DFT results

PBE run on Na2GaAlO4 (No. 10), at 7.5 GPa (remark: doubtful) finished: directional harmonic mean hole mass ⟨1/m_h*⟩⁻¹ = 1.293 m_0
PET-OMat-S (machine-learned potential) run on A15 Ta3Ge (No. 223) finished: average volume per atom = 17 Å^3/atom
PBEsol run on Bi2NiAlO6 (No. 146) finished: magnetization M = 0.1 Bohr magnetons per atom
PET-OMAD-S (machine-learned potential) run on Zr3Si3N8 (No. 159) finished: elastic modulus C44 = 28.34 GPa, isotropic Poisson ratio (VRH) = 0.387, speed of sound (longitudinal, polycrystalline) = 7.020 km/s, isotropic aggregate V_S = 3.013 km/s, Debye characteristic temperature from elastic data = 426.2 K